Computed values

Within r2SCAN+rVV10, a Co<sub>Cu</sub> center in tetragonal CuO (copper monoxide) in P4<sub>2</sub>/mmc, no. 131 (site fraction 1/16) is found to have an electronic DOS in a window of about ±0.4 eV centered on the Fermi energy of 0.289 states/eV per atom, a spin polarisation of the electronic states near the Fermi level of -6.64 %, a total spin magnetic moment of the cell of 1.24 Bohr magnetons and a largest atomic spin magnetic moment of 1.374 Bohr magnetons.

Within GGA-PBEsol, tetragonal PdNi<sub>2</sub>PtGe<sub>2</sub>Si<sub>2</sub> in I4mm, no. 107 is found to have an electronic DOS in a window of about ±0.4 eV centered on the Fermi energy of 0.297 states/eV per atom and a mixing energy relative to PtNi<sub>3</sub>Ge<sub>2</sub>Si<sub>2</sub> and PtPd<sub>3</sub>Ge<sub>2</sub>Si<sub>2</sub> in the Pmm2 structure of 20.39 meV per atom.

A P<sub>Ge</sub> center (site 2 of 5) in triclinic Sn<sub>2</sub>Ge<sub>5</sub> in P-1, no. 2 (site fraction 1/20) was studied in DFT-LDA, where its electronic DOS in a window of about ±0.4 eV centered on the Fermi energy equals 0.150 states/eV per atom.

Within HISS, orthorhombic Ga<sub>5</sub>Ag<sub>2</sub>Mg in Pbam, no. 55 is found to have an electronic DOS in a window of about ±0.4 eV centered on the Fermi energy of 0.276 states/eV per atom.

Within r2SCAN+D3(BJ)-ATM, ZrNb11Mo20 in I4/mmm is found to have an electronic DOS in a window of about ±0.4 eV centered on the Fermi energy of 0.567 states/eV per atom.

Within MS-B86bl, a neutral Al vacancy (site 1 of 5) in Ag5Al7 in Pm (24-atom cell) is found to have an electronic DOS in a window of about ±0.4 eV centered on the Fermi energy of 0.310 states/eV per atom.

A neutral Co vacancy (site 1 of 2) in IrCo6Pt in P-6m2 (24-atom cell) was studied in BEEF-vdW, where its electronic DOS in a window of about ±0.4 eV centered on the Fermi energy equals 1.082 states/eV per atom, its spin polarisation of the electronic states near the Fermi level equals -42.31 %, its total spin magnetic moment of the cell equals 32.76 Bohr magnetons and its largest atomic spin magnetic moment equals 1.836 Bohr magnetons.

hexagonal Au<sub>6</sub>Ba<sub>2</sub>Ge<sub>3</sub> in P-62m, no. 189 was studied in GGA-PBEsol, where its electronic DOS in a window of about ±0.4 eV centered on the Fermi energy equals 0.392 states/eV per atom, its Hill-averaged shear modulus G<sub>H</sub> equals 10.92 GPa, its Hill Young's modulus E<sub>H</sub> equals 31.17 GPa, its C11 equals 121.9 GPa, its C12 equals 69.76 GPa and its C13 equals 45.47 GPa.

A Pb<sub>Al</sub> center in B2 cobalt monoaluminide (site fraction 1/16) was studied in optB88-vdW, where its electronic DOS in a window of about ±0.4 eV centered on the Fermi energy equals 0.590 states/eV per atom.

A Cu<sub>Ir</sub> center (site 1 of 2) in orthorhombic IrTa in Pmma, no. 51 (site fraction 1/12) was studied in optB86b-vdW, where its electronic DOS in a window of about ±0.4 eV centered on the Fermi energy equals 0.774 states/eV per atom.

tetragonal Cu<sub>4</sub>Au<sub>2</sub>Pt in I4/mmm, no. 139 was studied in GGA-PBEsol, where its electronic DOS in a window of about ±0.4 eV centered on the Fermi energy equals 0.339 states/eV per atom.

A Mg<sub>Si</sub> center in tetragonal Pt<sub>2</sub>Si (diplatinum silicide) in I4/mmm, no. 139 (site fraction 1/8) was studied in optB86b-vdW (remark: doubtful), where its electronic DOS in a window of about ±0.4 eV centered on the Fermi energy equals 0.322 states/eV per atom.

Within r²SCAN, a Ne<sub>i</sub><sup>0</sup> center in tetragonal Al<sub>2</sub>Zn<sub>2</sub>Y in I4/mmm, no. 139 (25-atom simulation cell) is found to have an electronic DOS in a window of about ±0.4 eV centered on the Fermi energy of 0.254 states/eV per atom.

rhombohedral TiHf<sub>5</sub>N<sub>6</sub> in R32, no. 155 was studied in HISS, where its electronic DOS in a window of about ±0.4 eV centered on the Fermi energy equals 0.211 states/eV per atom.

Within GGA-PBEsol, Ag substituting for In in Pt9ZnIn2 in P4/mmm (1 in 4) is found to have an electronic DOS in a window of about ±0.4 eV centered on the Fermi energy of 0.794 states/eV per atom.

A Zr<sub>Y</sub> center in trigonal Sc<sub>2</sub>Y in P-3m1, no. 164 (site fraction 1/9) was studied in WC, where its electronic DOS in a window of about ±0.4 eV centered on the Fermi energy equals 1.752 states/eV per atom.

tetragonal ordered LaYAl<sub>1.5</sub>Ga<sub>0.5</sub> in P-4m2, no. 115 was studied in GGA-PBEsol, where its electronic DOS in a window of about ±0.4 eV centered on the Fermi energy equals 0.468 states/eV per atom and its mixing energy relative to LaYAl<sub>2</sub> and LaYGa<sub>2</sub> in the Fm-3m structure equals 5.423 meV per atom.

trigonal PdRhIr in P-3m1, no. 164 was studied in r2SCAN+rVV10, where its electronic DOS in a window of about ±0.4 eV centered on the Fermi energy equals 1.187 states/eV per atom.

Within DFT-LDA, Nb substituting for Ta in Ti3Ta2C4 in C2/m (1 in 6) is found to have an electronic DOS in a window of about ±0.4 eV centered on the Fermi energy of 0.343 states/eV per atom.

Within GGA-PBEsol, monoclinic Co<sub>6</sub>RhIr<sub>3</sub>Ru<sub>4</sub> in Pm, no. 6 is found to have an electronic DOS in a window of about ±0.4 eV centered on the Fermi energy of 1.216 states/eV per atom, a spin polarisation of the electronic states near the Fermi level of -20.59 %, a largest atomic spin magnetic moment of 1.798 Bohr magnetons and a mixing energy relative to Ru<sub>2</sub>Rh<sub>2</sub>Co<sub>3</sub> and Ru<sub>2</sub>Ir<sub>2</sub>Co<sub>3</sub> in the R3m structure of -1.872 meV per atom.

Within rVV10, Rh2Ni2AsP in P4mm is found to have an electronic DOS in a window of about ±0.4 eV centered on the Fermi energy of 0.289 states/eV per atom.

MgIr2In in Fm-3m was studied in BEEF-vdW, where its electronic DOS in a window of about ±0.4 eV centered on the Fermi energy equals 0.374 states/eV per atom.

Within r²SCAN, Ba5Al6 in P-6m2 is found to have an electronic DOS in a window of about ±0.4 eV centered on the Fermi energy of 0.639 states/eV per atom.

A v<sub>Au</sub><sup>0</sup> center in trigonal Al<sub>3</sub>AuPt<sub>2</sub>Zr<sub>3</sub> in P31m, no. 157 (54-atom simulation cell) was studied in r²SCAN, where its electronic DOS in a window of about ±0.4 eV centered on the Fermi energy equals 0.526 states/eV per atom.

A neutral Co vacancy in Sc2Co2Si in C2/m (35-atom cell) was studied in GGA-PBEsol, where its electronic DOS in a window of about ±0.4 eV centered on the Fermi energy equals 0.936 states/eV per atom.

orthorhombic GaCu<sub>3</sub>Hf<sub>2</sub> in Fmmm, no. 69 was studied in M11-L, where its electronic DOS in a window of about ±0.4 eV centered on the Fermi energy equals 0.620 states/eV per atom.

orthorhombic Pb<sub>3</sub>Cd<sub>5</sub>S<sub>2</sub>Se<sub>2</sub>Te<sub>4</sub> in Fmmm, no. 69 was studied in MVS, where its electronic DOS in a window of about ±0.4 eV centered on the Fermi energy equals 0.099 states/eV per atom.

Within r²SCAN, a Hf<sub>Sr</sub> center in rhombohedral GaZnPdSr in R3m, no. 160 (site fraction 1/8) is found to have an electronic DOS in a window of about ±0.4 eV centered on the Fermi energy of 0.431 states/eV per atom.

Within TPSS, cubic Ni<sub>7</sub>Ti<sub>4</sub>Ge<sub>6</sub> in Im-3m, no. 229 is found to have an electronic DOS in a window of about ±0.4 eV centered on the Fermi energy of 0.892 states/eV per atom.

A Be<sub>Si</sub> center in trigonal TaSi<sub>2</sub> (tantalum disilicide) in P3<sub>2</sub>12, no. 153 (site fraction 1/18) was studied in HISS, where its electronic DOS in a window of about ±0.4 eV centered on the Fermi energy equals 0.217 states/eV per atom.

Within MS-B86bl, monoclinic AgPd<sub>8</sub> in C2/m, no. 12 is found to have an electronic DOS in a window of about ±0.4 eV centered on the Fermi energy of 1.550 states/eV per atom.

A neutral Ti vacancy (site 2 of 2) in Zr2Ti3C5 in R-3m (40-atom cell) was studied in HSE, where its electronic DOS in a window of about ±0.4 eV centered on the Fermi energy equals 0.198 states/eV per atom.